| Crystal | Space group | Functional | Result |
|---|---|---|---|
| monoclinic ZnPuF5 | C2/c | r²SCAN shifted to the HSE06 gap | refractive index at 589 nm (along b) 1.50; refractive index at 589 nm (at 4° from c) 1.50; refractive index at 589 nm (nearly perpendicular to the bc plane) 1.53 |
| trigonal La3Mg2Al | P-3m1 | DFT-r2SCAN | nearest neighbours (La–Al) 3.36 Å; nearest neighbours (La–Mg) 3.36 Å |
| rhombohedral Hf3ZrCo4 | R-3m | DFT-r2SCAN | site moments (Zr) -0.20 μB |
| hexagonal Nd2OSeF2 | P6_3/m | DFT-r2SCAN | electrons per atom (filled shells, F 2p) 5.5; band centre from the valence band top (filled shells, F 2p) -5.28 eV |
| orthorhombic PdPtZn | Cmmm | DFT-r2SCAN | states at the Fermi level per eV per atom of its element (Pd 4d) 0.40; states at the Fermi level per eV per atom of its element (Pt 5d) 0.46; states at the Fermi level per eV per atom of its element (Zn 3d) 0.010 |
| orthorhombic Y2Ni5Ga4 | Fmmm | DFT-r2SCAN | electrons per atom (filled shells, Ga 4p) 2.5; band centre from the Fermi level (filled shells, Ga 4p) -3.34 eV |
| triclinic Ti19O30 | P1 | r²SCAN+U | elastic constant (C24) -9.2 GPa; elastic constant (C25) 7.1 GPa; elastic constant (C26) 2.4 GPa; elastic constant (C34) 4.9 GPa; elastic constant (C35) 2.0 GPa; elastic constant (C36) -1.3 GPa |
| hexagonal Ti6PdGe2 | P-62m | DFT-r2SCAN | quadrupole coupling size (Ge) 41.3 MHz; highest NQR line (Ge) 6.88 MHz |
| monoclinic Rb2C6O4Br2·2H2O | P2_1/c | r²SCAN+rVV10 | field gradient Vzz (Rb) 3.08 ×10²¹ V/m²; field gradient's asymmetry (Rb) 0.71; quadrupole coupling size (Rb) 9.93 MHz; highest NQR line (Rb) 5.36 MHz; field gradient Vzz (Br) 73.7 ×10²¹ V/m²; field gradient's asymmetry (Br) 0.07 |
| K2CeU2S6 | C2/m | r²SCAN+rVV10 | electrons per atom (filled shells, K 3p) 6.0; band centre from the Fermi level (filled shells, K 3p) -14.73 eV; electrons per atom (filled shells, Ce 5d) 1.7; electrons per atom (filled shells, Ce 4f) 1.2; band centre from the Fermi level (filled shells, Ce 4f) -0.44 eV; electrons per atom (filled shells, U 6d) 2.1 |
| triclinic C22H20N4O6 | P-1 | r²SCAN+rVV10 | energy of formation -0.21 eV per atom |
| In3Ga3Sn8 | Immm | DFT-r2SCAN | interband ε2 (3 eV) 9.3; interband ε2 (5 eV) 2.3 |
| Mg3Sc4S8 | C2/m | DFT-r2SCAN | elastic constant (C11) 171 GPa; elastic constant (C12) 35.0 GPa; elastic constant (C13) 36.8 GPa; elastic constant (C22) 173 GPa; elastic constant (C23) 36.4 GPa; elastic constant (C33) 164 GPa |
| La2Pd2Sb | P4/mbm | DFT-r2SCAN | nearest neighbours (Pd–Pd) 2.73 Å; nearest neighbours (La–Pd) 2.96 Å; nearest neighbours (Pd–Sb) 3.05 Å |
| monoclinic MnGaIrO6 | C2/c | r²SCAN+U | electron mass (along b) 0.70 m_e; electron mass (at 7° from [10−1]) 1.1 m_e; electron mass (at 23° from the normal to the bc plane) 1.9 m_e |
| tetragonal Ni4Al | I4/m | DFT-r2SCAN | permittivity at 633 nm (ε1) -11; permittivity at 633 nm (ε2) 20 |